First-principles data

Crystal, Symmetry, System, Functional, Result
NiIn3(001), P4/nmm, -, RPBE, H adsorption energy (RPBE) 0.45 eV
NiAs-type CoSb, P63/mmc, "(20-21) surface, slab: large", RPBE, H adsorption energy (RPBE) -0.44 eV; S adsorption energy (RPBE) -0.64 eV; difference in energy of adsorption (H minus S) at the GGA-RPBE level 0.20 eV
RhPt4Ga2, Ibam, -, RPBE, H adsorption energy (RPBE) -0.35 eV
NiIrAs2Se2(100), Pc, slab: large, RPBE, H adsorption energy (RPBE) -0.09 eV; S adsorption energy (RPBE) 0.67 eV; difference in energy of adsorption (H minus S) at the GGA-RPBE level -0.76 eV
MgRhSi, Pnma, (101) surface, RPBE, H adsorption energy (RPBE) -0.40 eV
Sc2VTe3(11-20), P6_3/mcm, slab: large, RPBE, H adsorption energy (RPBE) -0.74 eV
ε-Fe2N-type tungsten semicarbide(11-21), -, -, RPBE, H adsorption energy (RPBE) -0.86 eV
RhTi3V4S14(001), P1, -, RPBE, H adsorption energy (RPBE) -0.05 eV
Ni6Ge3Sb, C2, (100) surface, RPBE, H adsorption energy (RPBE) -0.39 eV; S adsorption energy (RPBE) -0.96 eV; difference in energy of adsorption (H minus S) at the GGA-RPBE level 0.58 eV
Mg4NiRh6As6(211), Im-3m, -, RPBE, H adsorption energy (RPBE) -0.35 eV; CH3 adsorption energy (RPBE) 0.98 eV; relative adsorption energy Ead(H) − Ead(CH3) at the RPBE level -1.33 eV
MgScTa2N4, P-3m1, (10-10) surface, RPBE, H adsorption energy (RPBE) -0.78 eV
LaAgO2(01-12), R-3m, -, RPBE, H adsorption energy (RPBE) 0.34 eV
Cu2RhSiTe4(001), I-42m, -, RPBE, H adsorption energy (RPBE) -0.05 eV
LiMgNiZn3(10-11), R3m, -, RPBE, H adsorption energy (RPBE) -0.08 eV
Ni2Si3, P63/mmc, "(10-13) surface, slab: large", RPBE, H adsorption energy (RPBE) -0.41 eV; CO adsorption energy (RPBE) -0.97 eV; relative adsorption energy Ead(H) − Ead(CO) at the RPBE level 0.56 eV
SrCdSn(11-21), P-62m, slab: large, RPBE, H adsorption energy (RPBE) -0.15 eV; CH3 adsorption energy (RPBE) 0.74 eV; relative adsorption energy Ead(H) − Ead(CH3) at the RPBE level -0.89 eV